DFT results

When Co₂PtNiSi₄ (Pm, #6) is calculated with r²SCAN, the ΔEf is -0.5 eV atom⁻¹.

We ran optB88-vdW on TiHf2NbO8 (Cmm2) and found that its net magnetic moment μ is 0.1 μB/atom.

We ran GGA-PBE on Fe₂CoNi (R3̄m, #166) and found that its net magnetic moment μ is 1.8 μB/atom.

When ordered Mg₀.₂₅Cd₀.₃₇₅Zn₀.₃₇₅O (P3m1, #156) (-1.2% strain applied along the [0001] axis) is calculated with GGA-PBEsol, the total energy per atom referenced to zero strain is 0.692 meV per atom and the σ (uniaxial, tension positive) is -1.283 GPa.